| crystal | space group | method | remark | result |
|---|---|---|---|---|
| orthorhombic RuNiCa | Imma | r²SCAN | - | ε_1 at 633 nm -8.0; imaginary part of the dielectric function at 633 nm 22 |
| monoclinic RbCsGeSeS2 | C2/m | r2SCAN with spin–orbit coupling | - | r2SCAN band gap with spin-orbit coupling 2.39 eV |
| orthorhombic Pb3Pt2RhEuLa2 | Amm2 | r²SCAN | - | N_5d(E_F) of La in states/(eV·La atom) 0.56; N_4f(E_F) of La in states/(eV·La atom) 0.073; N_5d(E_F) of Eu in states/(eV·Eu atom) 0.41; N_4f(E_F) of Eu in states/(eV·Eu atom) 1.56; N_4d(E_F) of Rh in states/(eV·Rh atom) 0.43; N_5d(E_F) of Pt in states/(eV·Pt atom) 0.16 |
| tetragonal ordered SrMg0.5Zn1.5Ga2 | P-4m2 | r²SCAN | - | 400–700 nm absorption cross section per volume of a sphere in water in the small-particle limit 18 μm²/μm³; 700–1350 nm absorption cross section per volume of a sphere in water in the small-particle limit 6.1 μm²/μm³ |
| orthorhombic W3NbNa2K2O12 | Pmm2 | r2SCAN+U | - | N_4d(E_F) of Nb in states/(eV·Nb atom) 0.16; N_5d(E_F) of W in states/(eV·W atom) 0.27; N_2p(E_F) of O in states/(eV·O atom) 0.031 |
| monoclinic Ga3AgPd | C2/m | r²SCAN | - | cell volume per atom 17 Å3/atom |
| tetragonal AgMgLa2 | P4/mmm | r²SCAN | - | intensity reflection coefficient at 450 nm 51 %; intensity reflection coefficient at 550 nm 55 %; intensity reflection coefficient at 633 nm 60 %; intensity reflection coefficient at 650 nm 61 % |
| Ag3Ga2Al | Pmmn | r²SCAN | - | reflection dip wavelength λ_dip 570 nm; reflectance at the dip minimum 73 % |
| C10H10Br2O2 | Cc | r2SCAN+rVV10 | - | mean C Bader volume 9.0 Å3; mean H Bader volume 6.5 Å3; mean O Bader volume 17.2 Å3; mean Br Bader volume 33.5 Å3 |
| monoclinic CuSr3Sb2O9 | C2/m | r²SCAN | elastically unstable | density ρ 6.18 g/cm^3 |
| monoclinic C32H24N2O2 | C2 | r2SCAN+rVV10 | - | hole eff. mass (4° from ab-plane normal) 3.8 mₑ; m_h* along b 7.1 mₑ; hole effective mass m_h* at 4° from [100] 22 mₑ |
| trigonal Mn2Ac3LiO9 | P-3m1 | r2SCAN+U | - | cell volume per atom 12 Å3/atom |
| orthorhombic CmTiO3 | Pnma | r2SCAN+U | - | V_zz(Ti) 6.38 ×10²¹ V/m²; EFG asymmetry (Ti) 0.75; absolute value of the nuclear quadrupole coupling constant of titanium 38.1 MHz; highest nuclear quadrupole resonance frequency of titanium 7.67 MHz |
| Li2PbThBr8 | P-1 | r2SCAN+rVV10 | - | cell volume per atom 32 Å3/atom |
| iridarsenite (iridium diarsenide) | P2_1/c | r²SCAN | - | hole effective mass m_h* at 29° from [100] 0.31 mₑ; m_h* along b 0.36 mₑ; hole eff. mass (29° from ab-plane normal) 0.54 mₑ |
| orthorhombic GaMnSr2Te5 | Cmc2_1 | r2SCAN+rVV10 | - | mean Sr Bader volume 20.8 Å3; mean Mn Bader volume 14.6 Å3; mean Ga Bader volume 17.3 Å3; mean Te Bader volume 42.7 Å3 |
| monoclinic FeMnS3 | P2_1/m | r²SCAN | - | elastic stiffness constant C46 -3.5 GPa |
| Y2BiSb | I41/amd | r2SCAN+rVV10 | - | ε_1 at 633 nm 8.9; imaginary part of the dielectric function at 633 nm 12 |
| tetragonal Ga4CuRh3 | I4/mmm | r²SCAN | - | imaginary part of the interband dielectric function at 3 eV 12; imaginary part of the interband dielectric function at 5 eV 7.1 |
| orthorhombic CuSc3N | Imma | r²SCAN | - | imaginary part of the interband dielectric function at 3 eV 11; imaginary part of the interband dielectric function at 5 eV 8.2 |
| tetragonal VTaLaGe2 | I-4m2 | r²SCAN | - | D(E_F) 0.47 per eV per atom |
| tetragonal Pt9Mg2Y | P4/mmm | r²SCAN | - | intensity reflection coefficient at 450 nm 66 %; intensity reflection coefficient at 550 nm 59 %; intensity reflection coefficient at 633 nm 54 %; intensity reflection coefficient at 650 nm 55 % |
| rhombohedral AlCdSbPo | R3m | r2SCAN+rVV10 | - | E above hull 43 meV per atom; cohesive energy (E_coh) 2.81 eV/atom; density ρ 5.92 g/cm^3; ΔE_f with SOC -0.179 eV/atom |
| rhombohedral PdNi2Ge4 | R-3m | r²SCAN | - | shear modulus G 53.6 GPa; Young's modulus (Y) 142 GPa; ν 0.33; density ρ 8.03 g/cm^3; hydrostatic bulk modulus 136 GPa; universal anisotropic index 0.55 |